We ran LAK on r2SCAN geometries on an H atom (of a hydroxyl; nearest O at 0.983 and 1.92 Å; its O has Ga at 1.88 Å (which has 4 O), Ga at 1.99 Å (5 O)) at interstitial H (charge +1; as a hydroxyl; nearest metals Ga at 2.4 Å, Ga at 2.5 Å, Ga at 2.7 Å, Ga at 3.1 Å and Ga at 3.3 Å) in Ga2O3 in the amorphous phase (remark: such values missed their lab check, which had only other elements; a learned potential made the glass; includes a lasting rearrangement of the glass) and found that its ²H quadrupole coupling constant C_Q is 0.237 MHz and its EFG asymmetry parameter η is 0.10.